{"compound": "AlH(hfac)* → AlH* + hfac* on the Ru(0001) surface", "system": "hfac: hexafluoroacetylacetonate", "method": "optB88-vdW//rev-vdW-DF2", "remark": "this method puts whole depositions too far uphill", "reaction energy for separately adsorbed reactants and products [eV]": 1.10}
{"compound": "the reaction RhCl(PF3)* → RhCl* + PF3* on Rh(111) precovered with 2.0 CN per nm²", "system": "1.01 nm² cell", "method": "rev-vdW-DF2", "remark": "this method puts whole depositions too far uphill", "reaction energy for separately adsorbed reactants and products [eV]": -0.41}
{"compound": "amorphous GeSe2", "system": "reaction Se-Se + HF → Se-F + H-Se of one molecule with one Se-Se bond, mean over 2 typical bonds", "method": "rev-vdW-DF2 on r2SCAN+rVV10 geometries", "remark": "the same calculation in r2SCAN+rVV10 missed its lab check on reaction energies; a learned potential made the glass; many such bonds gave no path; at some sites the attacked bond doesn't fully break", "reaction energy ΔE referenced to the isolated molecule and the bare glass, negative if favorable [eV]": 1.23}
{"compound": "OH-terminated amorphous HfO₂ (6.7 OH nm⁻²)", "system": "reaction [CH3S]* + Hf(NMe2)4 → NMe2* + [CH3S]Hf(NMe2)3 (Hf(NMe2)4 = tetrakis(dimethylamido)hafnium) at a full inhibitor layer of methanethiol (bound by MeSH + OH* → CH3S* + H2O; 3.3 per nm²), 1.19 nm² cell", "method": "r2SCAN+rVV10", "remark": "not checked against measurements; one patch of a glass that a learned potential made; the separated products may be too high", "reaction energy between isolated reactants and isolated products [eV]": -0.11}
{"compound": "stepped Si(001)-(2×1) with rebonded SB steps, H-terminated except at the reaction site", "system": "reaction SiCl2(g) → SiCl2* (addition to dangling bonds; the Si atom bridges the two sites) at two neighbouring rebonded atoms at a step's foot (bare Si and bare Si), 4.73 nm² cell", "method": "r2SCAN+rVV10", "remark": "not checked against measurements", "reaction energy ΔE, separated reactants → product [eV]": -3.27}
{"compound": "NH₂* -> NH* + H* on IrSi(011) with Si termination, in the b < a < c setting", "method": "rev-vdW-DF2", "remark": "not checked against measurements", "reaction energy for separately adsorbed reactants and products [eV]": 1.06}
{"compound": "the reaction CH2NH* → CH2* + NH* on Si-terminated MnP-type RhSi(011) (axes b < a < c)", "method": "rev-vdW-DF2", "remark": "not checked against measurements", "reaction energy for separately adsorbed reactants and products [eV]": 0.65}
{"compound": "clean molybdenum (110) surface", "system": "reaction HfCl4 → HfCl3* + Cl* at a full inhibitor layer of ethanol (bound by EtOH → C2H5O* + ½ H2; 5.9 per nm²), less one molecule per cell,, 1.54 nm² cell", "method": "optB88-vdW//r2SCAN+rVV10", "remark": "not checked against measurements; the inhibitors move aside, over an unknown barrier; the reference layer relaxed to a lower form", "final-state energy with products adsorbed, relative to reactants at infinite separation [eV]": -0.43}
{"compound": "clean tungsten (110) surface", "system": "reaction Zr(NMe2)4 → C8H23N4Zr* + H* (by C-H scission; Zr(NMe2)4 = tetrakis(dimethylamido)zirconium) at a full inhibitor layer of butanethiol (bound by BuSH → C4H9* + S* + ½ H2; 2.7 per nm²), less one molecule per cell,, 1.48 nm² cell", "method": "r2SCAN+rVV10", "remark": "not checked against measurements; other bonds change too", "final-state energy with products adsorbed, relative to reactants at infinite separation [eV]": -1.80}
{"compound": "the reaction SiHCl2* → SiCl2* + H* on Si-terminated NbSi2(10-12)", "method": "RPBE//rev-vdW-DF2", "remark": "not checked against measurements", "reaction energy for separately adsorbed reactants and products [eV]": -0.26}
{"compound": "the reaction CH3CH2OH* + Cl* → CH3CH2O* + HCl* on Ni(111)", "method": "rev-vdW-DF2", "remark": "not checked against measurements", "reaction energy for separately adsorbed reactants and products [eV]": 1.06}
{"compound": "dehydrated surface of amorphous SiO₂ bearing strained, exposed Si centers and 1.4 free OH groups per square nanometer", "system": "reaction GeCl4 → GeCl3* + Cl* (opening one of the surface's Si-O bonds), 1.45 nm² cell", "method": "rev-vdW-DF2//r2SCAN+rVV10", "remark": "not checked against measurements; one patch of a glass that a learned potential made; the slab has a lower form", "final-state energy with products adsorbed, relative to reactants at infinite separation [eV]": -0.86}
{"compound": "bare TiN(100) surface", "system": "reaction Ru(dmbd)(CO)3 → Ru(dmbd)(CO)2* + CO* (Ru(dmbd)(CO)3 = tricarbonyl(2,3-dimethylbutadiene)ruthenium) at a full inhibitor layer of 3-hexyne (bound by hexyne → C6H9* + ½ H2; 2.8 per nm²), 1.78 nm² cell", "method": "r2SCAN+rVV10", "remark": "not checked against measurements; its electronic state is in doubt", "final-state energy with products adsorbed, relative to reactants at infinite separation [eV]": 0.60}
{"compound": "the reaction CH3CHCH2* → CH3CCH2* + H* on Al/Rh-terminated RhAl(110)", "method": "r2SCAN+rVV10//rev-vdW-DF2", "remark": "not checked against measurements", "reaction energy for separately adsorbed reactants and products [eV]": 0.36}
{"compound": "dissociation of MoO₂Br* into MoOBr* and O* on Si-terminated hexagonal MoSi₂(101̄1)", "method": "RPBE//rev-vdW-DF2", "remark": "this method puts whole depositions too far uphill", "reaction energy for separately adsorbed reactants and products [eV]": 0.03}
{"compound": "the reaction TiI4* + AlH2* → AlH2I* + TiI3* on Al-terminated γ-TiAl(110)", "method": "optB88-vdW//rev-vdW-DF2", "remark": "this method puts whole depositions too far uphill; an adsorbed state has a lower form, perhaps behind a barrier; a bond is so stretched that an adsorbate may be little more than its pieces", "reaction energy for separately adsorbed reactants and products [eV]": -1.67}
{"compound": "cyclo[C(CHCH)CHCHCHCH]* → cyclo[C(CHC)CHCHCHCH]* + H* on Ir(111)", "method": "optB88-vdW//rev-vdW-DF2", "remark": "not checked against measurements", "reaction energy for separately adsorbed reactants and products [eV]": 0.10}
{"compound": "Al(111) with its terrace covered by 0.9 Br per nm²", "system": "etch step *AlBr2 + *Br → AlBr3(g) (the Al is an adatom, and takes Br from the terrace), 1.10 nm² cell", "method": "rev-vdW-DF2//r2SCAN+rVV10", "remark": "not checked against measurements", "energy change of reaction through to fully separated products [eV]": 1.14, "ΔE_rxn (to adsorbed products) [eV]": -0.30, "energy of the desorbed gaseous product relative to its adsorbed state [eV]": 1.44}
{"compound": "reaction AlH2(acac)* → AlH(acac)* + H* on Al-terminated θ-CuAl2(001)", "system": "acac: acetylacetonate", "method": "r2SCAN+rVV10//rev-vdW-DF2", "remark": "this method puts whole depositions too far uphill; the surface itself rearranges", "reaction energy for separately adsorbed reactants and products [eV]": 0.31}
{"compound": "Si₀.₅Ge₀.₅(100)-(2×1), with one F on each dimer atom", "system": "etch step (*Si)SiF3 + *Ge-F → *Si + *Ge + SiF4(g) (SiF4 leaving, with a neighbour's F; once the site has reacted with 2 F2), at a site where one Si atom starts bonded to F at 1.56, F at 1.59, F at 1.60, Si at 2.34 Å, 1.22 nm² cell", "method": "r2SCAN+rVV10", "remark": "this method missed its lab check on desorption; one random arrangement of the alloy", "energy change of reaction through to fully separated products [eV]": 0.19, "energy of the desorbed gaseous product relative to its adsorbed state [eV]": 0.41}
{"compound": "fragmentation of surface-bound Al(N(CH₃)₂)(Cp) into the adsorbates Al(Cp) and N(CH₃)₂ on IrAl(110) terminated by aluminum and iridium", "method": "optB88-vdW//rev-vdW-DF2", "remark": "this method puts whole depositions too far uphill", "reaction energy for separately adsorbed reactants and products [eV]": 0.29}
{"compound": "cyclo[CH(SiCl₃)CHCHCHCH]* → C5H5* + SiCl₃* on the Si-terminated PtSi(011) surface (b < a < c)", "method": "r2SCAN+rVV10//rev-vdW-DF2", "remark": "not checked against measurements", "reaction energy for separately adsorbed reactants and products [eV]": -0.05}
{"compound": "reaction Ta(N(CH3)2)2(NH2)* → Ta(N(CH3)2)2(NH)* + H* on N-terminated ε-TaN(10-11)", "method": "optB88-vdW//rev-vdW-DF2", "remark": "this method puts whole depositions too far uphill", "reaction energy for separately adsorbed reactants and products [eV]": -1.66}
{"compound": "dissociation of adsorbed CH₂OH into adsorbed HCHO and H on the Ni/Si-terminated NiSi(111) surface", "method": "optB88-vdW//rev-vdW-DF2", "remark": "not checked against measurements", "reaction energy for separately adsorbed reactants and products [eV]": -1.11}